Simulation summary

monoclinic Ga3NPAs [No. 8], biaxial ε_∥ = +1%, (001) plane
functional: GGA-PBEsol
volume: 17.7 Å3/atom

KLaZr2O6 [I-42m], at 4.5 GPa
functional: SevenNet-l3i5 (machine-learned potential)
volume: 13.9 Å3/atom

Mo3ReS8 [Imm2], -1% biaxial strain in the (001) plane
functional: GFN1-xTB (tight binding)
remark: doubtful: it relaxed to a cell whose proportions differ from the given one's by over 8%
volume: 17.5 Å3/atom

trigonal ZrSiC2 [No. 156], biaxial ε_∥ = +1%, (0001) plane
functional: LDA
volume: 13.0 Å3/atom